Crystal	Symmetry	Functional	Result
intermetallic SrNi₂Cu₃	P6/mmm, No. 191	DFT-r2SCAN	unscreened Drude ħω_p 4.33 eV; −ε1/ε2 at 633 nm 0.31; percentage of solar radiation absorbed by an opaque slab 40 %; visible light transmission (VLT) through a 10 nm film 30 %; spectral extent of optical hyperbolicity 0.00 eV; mean imaginary dielectric constant ε₂ due to interband transitions at wavelengths of 800 to 2500 nm 34
Na2Ba6Mn2Ru2O17	P63/mmc	r2SCAN+U	average Bader volume per Na atom 7.3 Å³; average Bader volume per Ba atom 23.4 Å³; average Bader volume per Mn atom 7.6 Å³; average Bader volume per Ru atom 9.6 Å³; average Bader volume per O atom 14.5 Å³
Cs₂TiP₂ (cesium titanium phosphide)	Ibam, No. 72	DFT-HSE06	calculated band gap Eg 0.99 eV
Cs5CaNi4F15	P63/mmc	r2SCAN+U	VB1–VB2 splitting in the spin channel of the VBM 0.00 eV; separation of the valence-band edges of the two spin channels 0.18 eV
LaNiPt2Al4	R-3m	DFT-r2SCAN	interband part of Im ε(ω) at a photon energy of 3 eV 9.9; interband part of Im ε(ω) at a photon energy of 5 eV 7.9
intermetallic Ba₅Zn₂	C2/c, No. 15	DFT-r2SCAN	DOS at EF 0.90 per eV per atom
intermetallic MgIr	Pm3̄m, No. 221	DFT-r2SCAN	average Mg Bader charge 1.62 e; average Ir Bader charge -1.62 e
ScHfPd₄Si₂ (scandium hafnium palladium silicide)	Amm2, No. 38	DFT-r2SCAN	EFG Vzz (Sc) -1.27 ×10²¹ V/m²; scandium electric field gradient (EFG) asymmetry parameter 0.19; absolute value of eQV_zz/h at the scandium nucleus 6.76 MHz; position of the highest-frequency peak in the scandium NQR spectrum 1.44 MHz; EFG Vzz (Hf) -7.45 ×10²¹ V/m²; hafnium electric field gradient (EFG) asymmetry parameter 0.59
Ba₅P₈ (barium phosphide)	C2/m, No. 12	r2SCAN+rVV10 shifted to the HSE06 gap	index of refraction along c at a wavelength of 589 nm 3.51; refractive index at 589 nm for light polarized along b 3.35; RI (589 nm, ⊥ bc plane) 3.50
Ba3Au2	P-3m1	DFT-r2SCAN	DOS at EF with SOC 0.66 per eV per atom
intermetallic Sc₃PdPt₂In₃	P6̄2m, No. 189	DFT-r2SCAN	resistivity–mean free path product along the worst axis 25.0 ×10⁻¹⁶ Ω m²
TlCaGeCl₅	C2/c, No. 15	r2SCAN+rVV10	energy above hull (E_hull) 78 meV per atom; atomisation energy per atom 3.56 eV per atom; crystal density 3.44 g/cc; energy of formation including the spin-orbit interaction -1.639 eV per atom
AgSCl5	Imma	r2SCAN+rVV10	calculated min. direct gap 1.25 eV
LiSrIrF₆ (lithium strontium iridium fluoride)	P312, No. 149	r2SCAN with spin–orbit coupling	ΔSO 0.76 eV; SOC-induced valence-band spin splitting 14 meV; linear-in-k valence-band spin-splitting parameter 0.07 eV Å; conduction-band spin splitting 51 meV
Ag3Zn2Ga2	C2/m	DFT-r2SCAN	occupation n_4d per Ag atom 9.8; mean energy of the filled silver 4d states measured from the Fermi level -5.32 eV; occupation n_3d per Zn atom 10; mean energy of the filled zinc 3d states measured from the Fermi level -7.78 eV; occupation n_4s per Ga atom 1.4; mean energy of the filled gallium 4s states measured from the Fermi level -6.12 eV
Zr8RhPd3	P4/mmm	DFT-r2SCAN	average Bader volume per Zr atom 17.5 Å³; average Bader volume per Rh atom 23.4 Å³; average Bader volume per Pd atom 23.4 Å³